DFT results

compound & space group & functional & Drude plasma energy [eV] & RMS Fermi speed [×10⁶ m/s] & ω$_{log}$ [meV] & coupling-weighted RMS phonon energy [meV] & λ⟨(ħω)²⟩ [meV²] & phonon energy at 50% of the integrated e-ph coupling strength λ [meV] \\
\hline
trigonal V$_{8}$Nb$_{3}$Ti & #156 & r2SCAN meta-GGA & 2.4 & 0.17 & 19 & 23 & 340 & 22 \\